formula; space group; case; functional; result
TiGeO3; I4/m, tetragonal; hole transport; r²SCAN+U with spin–orbit coupling; "thermoelectric power at 900 K and a carrier density of 1e+18 cm⁻³ 744 μV K⁻¹; thermoelectric power at 900 K and a carrier density of 1e+19 cm⁻³ 546 μV K⁻¹; thermoelectric power at 900 K and a carrier density of 1e+20 cm⁻³ 353 μV K⁻¹; thermoelectric power at 900 K and a carrier density of 1e+21 cm⁻³ 185 μV K⁻¹"
WMoSe2S2; P-3m1, trigonal; -; r²SCAN+rVV10; "phonon cutoff frequency 431 cm⁻¹; average phonon wavenumber 244 cm⁻¹; ΘD from the first moment of the phonon DOS 467 K; largest phonon band gap 37 cm⁻¹; zero-point energy 45.3 meV atom⁻¹; cv at 298 K 0.262 J/g·K"